compound & space group & system & theory & remark & E$_{vac}$ − E$_{VBM}$ [eV] \\
\hline
(100) Zn$_2$SiO$_5$ surface & No. 44 & outermost layer 2 Zn, subsurface 2 O, from the bulk band edges & r²SCAN & - & 6.86 \\
(110) Ho$_3$GaS$_6$ surface & No. 36 & outermost layer S, subsurface Ho, from the bulk band edges & r²SCAN & 4f levels left out & 5.99 \\
(11$\bar{2}$0) Zn$_4$Se$_3$S surface & No. 160 & outermost layer Zn$_4$Se$_3$S, subsurface Zn$_4$Se$_3$S, from the bulk band edges & HSE06 & - & 6.29 \\
(110) Ga$_2$SnTe surface & No. 122 & outermost layer Ga$_2$SnTe, subsurface Ga$_2$SnTe, from the bulk band edges & HSE06 & - & 4.71 \\